Simulation summary

| formula | space group | functional | net magnetic moment [μB per atom] |
|---|---|---|---|
| Fe₂VY | P4/mmm, #123 | DFT (r2SCAN) | 0.67 |
| As₄V₇ | C2/m, #12 | DFT (r2SCAN) | 0.00 |
| Cl₄CsPu | P2₁/c, #14 | r2SCAN+U | 0.83 |
| Sc4GaSiO | Cmcm | DFT (r2SCAN) | 0.13 |
| Cs3MoF6 | Fm-3m | r2SCAN+U | 0.30 |
| MoO₂ | Pnma, #62 | r2SCAN+U | 0.67 |
| Cl₈HgMn₄ | C2/m, #12 | r2SCAN+U | 0.00 |
| AsFeNi₂O₆ | R3, #146 | r2SCAN+U | 0.00 |
| AgCl₆CsNp | Imma, #74 | r2SCAN+U | 0.33 |
| CaCo₅Zn₇ | Imm2, #44 | DFT (r2SCAN) | 0.54 |
| AcCeO₈Pa₂ | I4̄m2, #119 | DFT (r2SCAN) | 0.08 |
| Cl₂F₈Li | C2/c, #15 | r2SCAN+rVV10 | 0.09 |
| F₆FeGe | P1̄, #2 | r2SCAN+U | 0.00 |
| AmO₆Ra₂Ta | I4/m, #87 | DFT (r2SCAN) | 0.60 |
| CoGa₂O₆Te | C2/c, #15 | r2SCAN+U | 0.00 |
| F₉K₃Mg₂Na | P3̄m1, #164 | DFT (r2SCAN) | 0.07 |
| P₂PuS₆ | P4₂/m, #84 | r2SCAN+rVV10 | 0.00 |
| NpTe₄Tl₄ | C2/m, #12 | r2SCAN+rVV10 | 0.00 |
| Ag₂F₄Rb | C2/c, #15 | DFT (r2SCAN) | 0.00 |
| IrMnRuTa | F4̄3m, #216 | DFT (r2SCAN) | 1.22 |
| Hf2MnCu | Fm-3m | DFT (r2SCAN) | 0.00 |
| C₃Sn₃V₄Zr₂ | C2/c, #15 | DFT (r2SCAN) | 0.00 |
| Ga₂Ti₉Zn | P4/mmm, #123 | DFT (r2SCAN) | 0.00 |
| MgMnSe2 | P-4m2 | r2SCAN+rVV10 | 0.00 |
| Cl₆CrKY | C2/c, #15 | r2SCAN+U+rVV10 | 0.44 |
| LiMnScF6 | P-31c | r2SCAN+U | 0.00 |
| Ni₈P₂Pd | P1̄, #2 | DFT (r2SCAN) | 0.00 |
| MoO₆ScSr₂ | C2/m, #12 | r2SCAN+U | 0.00 |
| O₁₂TaTi₅ | C2/m, #12 | r2SCAN+U | 0.06 |
| B₅EuF₃O₇ | Cmc2₁, #36 | DFT (r2SCAN) | 0.44 |
| EuK₂Se₅Si | P2₁/c, #14 | r2SCAN+rVV10 | 0.78 |
| BiSn₃Ti₁₂ | Pmmm, #47 | DFT (r2SCAN) | 0.84 |